Computed values

With r2SCAN+rVV10, we obtain for a bilayer of α-In2Se3-type Ga2Te3 (fourfold side down) on α-In2Se3-type Ga2Te3 (fourfold side up) with its upper layer shifted 1/6 of the cell's long diagonal from AcBbA AcCbA stacking (sites lettered from the bottom, anions in capitals, AcBbA BaAcB is at 1/3) (remark: not checked against measurements; a layer's own planes slip at some shifts, so it may keep its form only by symmetry) an energy relative to AcBbA BaAcB stacking of 14.09 meV per unit cell and an interlayer spacing d (between the facing atomic planes) of 3.614 Å.